Fe3CoPt2 (P4/mmm, no. 123) was studied in GGA-PBE, where its formation enthalpy equals -0.15 eV per atom.
Ti5CuP3 (Amm2, no. 38) was studied in r²SCAN, where its calculated band-gap energy equals 0.00 eV.
Within HSE, Hg3GeO2F6 (P-3m1) is found to have a calculated band-gap energy of 3.57 eV.
Li4RhOsO6 (C2/m, no. 12) was studied in r²SCAN, where its maximum magnetic moment on an individual atom equals 1.31 Bohr magnetons, its μ_0M equals 0.00 T and its FM stabilisation energy against the most favourable competing order equals -9 meV per magnetic atom.
Within GGA-PBE, Ca3Ge (Pnma, no. 62) is found to have a formation enthalpy of -0.41 eV per atom.
Within r2SCAN+rVV10, Rb2AgAuCl6 (C2/m, no. 12) is found to have a calculated band-gap energy of 0.32 eV.
LaCuOS (P4/nmm, no. 129) (temperature: 300, carriers: holes, doping: 19) was studied in AMSET in r2SCAN with spin-orbit coupling, where its hole mobility at 300 K (AMSET) equals 10 cm² V⁻¹ s⁻¹, its Seebeck coefficient calculated with AMSET at 300 K and a hole concentration of 10¹⁹ cm⁻³ equals 374 μV K⁻¹ and its p-type PF_max (AMSET, 300 K) equals 21.2 μW/(cm K²). As measured, it has a hole mobility of 0.5 cm²/(V s) (ZrCuSiAs type).
Within r2SCAN+rVV10, K2Al2Ti3O10 (C2/m, no. 12) is found to have a shear modulus μ of 58 GPa and an elastic modulus of 144 GPa.